La₂Cu₂GeSn [P-6m2, no. 187] was studied in GGA-PBEsol, where its E_form equals -0.62 eV per atom.
Zn₂GeSiAs₄ [I-42m, no. 121] was studied in TM (remark: doubtful: it includes the strain energy of another functional's geometry), where its E_form equals -0.09 eV per atom.
Within vdW-DF3-opt1, Al2Ga2P2NSb [Pmm2] is found to have an E_form of -0.38 eV per atom.
Within MACE-MPA-0 (machine-learned potential), MoV₂Si₂ [P4/mbm, no. 127] is found to have an E_form of -0.49 eV per atom.
Zn₂CdZr [F-43m, no. 216] was studied in HSE (remark: doubtful: it includes the strain energy of another functional's geometry), where its E_form equals -0.02 eV per atom.
ZnCd₂MgTe₄ [R3m, no. 160] was studied in MACE-MPA-0 (machine-learned potential), where its E_form equals -0.58 eV per atom.
Within r2SCAN+D4, AuS₂Cl [C222₁, no. 20] is found to have an E_form of -0.26 eV per atom.
Within r²SCAN, Au₅AgS₂F₄ [C2/m, no. 12] is found to have an E_form of -0.50 eV per atom.
Within DFT-LDA, zirconium monogermanide [P6₃/mmc, no. 194] is found to have an E_form of -0.63 eV per atom.
PdCaO₃ [P6₃22, no. 182] was studied in SevenNet-0 (machine-learned potential), where its E_form equals -1.45 eV per atom.
ScZr4Cu [P4/mmm] was studied in GGA-PBEsol, where its E_form equals -0.05 eV per atom.
Within HSE, InPdMg₅ [P4/mmm, no. 123] is found to have an E_form of -0.33 eV per atom.